| Crystal | Space group | System | Method | Distance from the Ba atom to its nearest neighbour, C (charge +2) [Å] | Displacement of the Ba atom from the lattice site (charge +2) [Å] | Distance from the Ba atom to its nearest neighbour, C (charge +1) [Å] | Displacement of the Ba atom from the lattice site (charge +1) [Å] | Distance from the Ba atom to its nearest neighbour, C (charge 0) [Å] | Displacement of the Ba atom from the lattice site (charge 0) [Å] |
|---|---|---|---|---|---|---|---|---|---|
| 3C-SiC | No. 216 | barium-for-silicon substitution | DD-RSH-CAM | 2.39 | 0.01 | 2.37 | 0.16 | 2.36 | 0.18 |